Calculated properties

According to PET-MAD-S 1.6 (machine-learned potential), Pb substituting for In (6-fold site) in In2HfSe3 (P21/m) (1 in 8) (remark: doubtful: it includes the strain energy of another functional's geometry) has a substitution energy of 0.4 eV.
According to HSE06, substitutional Zn on the In site in AuIn$_{2}$Sc$_{3}$ (P4/mmm, #123) (1-in-8 replacement) (remark: doubtful: it includes the strain energy of another functional's geometry) has a substitution energy of 0.2 eV.